According to r²SCAN, Ba2PdIn3 [Cm] has an energy of formation of -0.6 eV/atom.
According to r²SCAN, Mg2NiZn2 [C2/c] has an interband ε2 (0.5 eV) of 111, an interband ε2 (0.75 eV) of 69, an interband ε2 (1 eV) of 42, an interband ε2 (1.25 eV) of 30, an interband ε2 (1.5 eV) of 25 and an interband ε2 (2 eV) of 22.
According to r²SCAN, LaY2Al [P4/mmm] has a states at the Fermi level of 0.64 per eV per atom.
At the r²SCAN level, LiPTeO5 [P-1] shows an electrons per atom (filled shells, P 3p) of 1.1, a band centre from the valence band top (filled shells, P 3p) of -5.38 eV, an electrons per atom (filled shells, Te 5s) of 1.5, a band centre from the valence band top (filled shells, Te 5s) of -8.52 eV, an electrons per atom (filled shells, Te 5p) of 1.8 and a band centre from the valence band top (filled shells, Te 5p) of -4.97 eV.
According to r²SCAN, HfZrAu2Ge4 [P4mm] has an electrons per atom (filled shells, Hf 5d) of 3.2, a band centre from the Fermi level (filled shells, Hf 5d) of -2.71 eV, an electrons per atom (filled shells, Zr 4d) of 3.2, a band centre from the Fermi level (filled shells, Zr 4d) of -2.38 eV, an electrons per atom (filled shells, Au 5d) of 9.6 and a band centre from the Fermi level (filled shells, Au 5d) of -5.01 eV.
At the r2SCAN+rVV10 level, SrCoZnP [P4/nmm] (remark: metallic, and in good metals electrons carry most of the heat) shows a bulk over shear modulus of 3.19, a longitudinal sound speed of 4.03 km/s, a transverse sound speed of 1.90 km/s, a mean sound speed of 2.14 km/s, a Debye temperature of 235 K and a minimum lattice thermal conductivity of 0.60 W/(m K).
At the r2SCAN+rVV10 level, Ba6PdS5 [C2/m] shows an electrons per atom (filled shells, Ba 5p) of 6.0, a band centre from the valence band top (filled shells, Ba 5p) of -12.56 eV, an electrons per atom (filled shells, Pd 4d) of 9.8, a band centre from the valence band top (filled shells, Pd 4d) of -1.25 eV, an electrons per atom (filled shells, S 3p) of 5.5 and a band centre from the valence band top (filled shells, S 3p) of -1.78 eV.
According to r²SCAN, Sc3ZnC [Imma] has a wavelength (dip in reflectance) of 650 nm and a reflectance (dip in reflectance) of 41 %.
According to r²SCAN, HfNiP [P-6m2] has a resistivity times mean free path along worst axis of 12.1 ×10⁻¹⁶ Ω m².
According to r²SCAN, ScNb6Sn6 [P6/mmm] has a quadrupole coupling size (Nb) of 91.6 MHz and a highest NQR line (Nb) of 14.3 MHz.
According to r²SCAN, Y3Sc3ReTe2 [P-62m] has a states at the Fermi level per eV per atom of its element (Y 4d) of 0.93, a states at the Fermi level per eV per atom of its element (Sc 3d) of 0.66, a states at the Fermi level per eV per atom of its element (Re 5d) of 0.49, a states at the Fermi level per eV per atom of its element (Te 5s) of 0.004 and a states at the Fermi level per eV per atom of its element (Te 5p) of 0.041.
According to r2SCAN+rVV10 shifted to the HSE06 gap, CsAgPmCl5 [C2/c] has a refractive index at long wavelengths of 1.72, an electronic permittivity of 2.95, a refractive index at 589 nm of 1.75, a birefringence at long wavelengths of 0.038, a birefringence at 589 nm of 0.043 and a Abbe number of 35.
At the r²SCAN level, Fe5Al [C2/m] shows a states at the Fermi level per eV per atom of its element (Fe 3d) of 0.45 and a states at the Fermi level per eV per atom of its element (Al 3p) of 0.21.
According to r²SCAN, TaVNi [Amm2] has a volume of 14 Å³/atom.
According to r²SCAN, La3Co4Sn13 [Pm-3n] has an elastic constant (C11) of 153 GPa, an elastic constant (C12) of 51.4 GPa and an elastic constant (C44) of 47.0 GPa.
At the r2SCAN+rVV10 level, C14H26CdN2O12 [P-1] shows a mean Bader charge (N) of -1.33 e, a mean Bader charge (H) of 0.42 e, a mean Bader charge (Cd) of 1.36 e, a mean Bader charge (C) of 0.39 e and a mean Bader charge (O) of -1.27 e.
According to r²SCAN, SrSc4Mg5 [P4/mmm] has an electrons per atom (filled shells, Sc 3d) of 2.1 and a band centre from the Fermi level (filled shells, Sc 3d) of -0.88 eV.
According to r²SCAN, AuIrS2 [R-3m] has a mean Bader basin volume (Au) of 26.4 Å³, a mean Bader basin volume (Ir) of 15.7 Å³ and a mean Bader basin volume (S) of 17.4 Å³.
At the r²SCAN level, Ni5Pt6P [Immm] shows a magnetisation of 0.42 T and a spin polarisation at Fermi level of -54 %.
At the r2SCAN+rVV10 level, Ag2BiAlSe4 [Pmn21] shows a bulk modulus of 41 GPa.
At the HSE level, MnVBr4 [P2/m] shows a calculated band gap of 3.9 eV.
At the r2SCAN+U level, BaVF6 [P-1] shows an elastic constant (C44) of 31.6 GPa, an elastic constant (C55) of 33.6 GPa, an elastic constant (C66) of 26.7 GPa, an elastic constant (C14) of 6.5 GPa, an elastic constant (C15) of 0.6 GPa and an elastic constant (C16) of -1.9 GPa.
At the r²SCAN level, Au2S [Cmcm] shows an electron mass (along a) of 0.10 m_e, an electron mass (along c) of 0.44 m_e and an electron mass (along b) of 0.75 m_e.
At the r²SCAN level, Sc4GeSiN2 [P-6m2] shows a states at the Fermi level per eV per atom of its element (Sc 3d) of 0.41, a states at the Fermi level per eV per atom of its element (Ge 4s) of 0.011, a states at the Fermi level per eV per atom of its element (Ge 4p) of 0.17, a states at the Fermi level per eV per atom of its element (Si 3p) of 0.17 and a states at the Fermi level per eV per atom of its element (N 2p) of 0.015.
According to r²SCAN, Cs2Al2O(PO4)2 [P-1] has a r2SCAN gap without the coupling of 5.76 eV.
According to r2SCAN + spin-orbit coupling, C4H10N12O2 [Cc] has a valence spin splitting of 0.00 meV and a conduction spin splitting of 0.00 meV.
At the r²SCAN level, LaRhIrAl5 [Imm2] shows an absorption of a small sphere in water (400 to 700 nm) of 20 μm²/μm³ and an absorption of a small sphere in water (700 to 1350 nm) of 5.5 μm²/μm³.
According to HSE, C9H14Cl3HgN [Ama2] has a calculated least direct gap of 4.45 eV, a calculated band gap with spin-orbit coupling of 4.40 eV and a calculated least direct gap with spin-orbit coupling of 4.46 eV.
At the r²SCAN level, Co2TiGe [P63/mmc] shows a states at the Fermi level per eV per atom of its element (Co 3d) of 0.40, a states at the Fermi level per eV per atom of its element (Ti 3d) of 0.44, a states at the Fermi level per eV per atom of its element (Ge 4s) of 0.008 and a states at the Fermi level per eV per atom of its element (Ge 4p) of 0.16.
According to r2SCAN+rVV10, RbZnAlAs2 [Cmme] has a band centre from the valence band top (filled shells, As 4s) of -9.92 eV, an electrons per atom (filled shells, As 4p) of 4.2 and a band centre from the valence band top (filled shells, As 4p) of -2.03 eV.
According to r2SCAN+rVV10, Rb3ScSb2Te6 [C2/m] has a volume of 36 Å³/atom.
At the r²SCAN level, KAl3Ge2O9 [P63/mmc] shows an energy above hull of 0.0 meV/atom, a cohesive energy of 5.63 eV/atom and a density of 3.62 g/cm³.